With HSE06, we obtain for the PtFe$_{5}$ (11$\bar{2}$0) surface in R$\bar{3}$m (7.7 Å thick film) (remark: not the ground state) a work function of 3.95 eV.
Calculations on a neutral vacant chlorine site in a sheet of CaO$_{4}$Cl$_{2}$ (28-site supercell) with PBEsol (remark: doubtful) yield a VBM depth below vacuum of 4.09 eV.
With HSE06, we obtain for the BiAgSrBa (1 1 0) surface in F$\bar{4}$3m (11.5 Å thick film) a ⟨d$_{NN}$⟩ of 3.478 Å, a film thickness measured between the outermost atomic centers of 8.901 Å and a shortest nearest-neighbor distance of 3.381 Å.
With HSE06, we obtain for neutral antisite osmium on the silicon sublattice in Os$_{2}$YSi$_{2}$ in I4/mmm (25-site supercell) a mean density of states in a window of roughly ±0.4 eV centred on E$_{F}$ of 0.409 states/eV per atom.